α-Al2O3 in R-3c, La on Al's site next to Zr on Al's site, charge -1, spin 1, about C1 symmetry
functional: PBEsol on HSE06 geometries
total spin-up minus spin-down population of the Al atoms: 0.08 electrons
total spin-up minus spin-down population of the La atoms: 0.33 electrons
total spin-up minus spin-down population of the O atoms: 0.56 electrons
total spin-up minus spin-down population of the Zr atoms: 1.03 electrons

wurtzite aluminum nitride in P6_3mc, hexagonal, lithium-oxygen pair (Li_Al–O_N), q = +1, S = 1, approx. Cs point group
functional: PBEsol on HSE06 geometries
total spin-up minus spin-down population of the Al atoms: 0.04 electrons
total spin-up minus spin-down population of the Li atoms: 0.07 electrons
total spin-up minus spin-down population of the N atoms: 1.89 electrons
total spin-up minus spin-down population of the O atoms: 0.00 electrons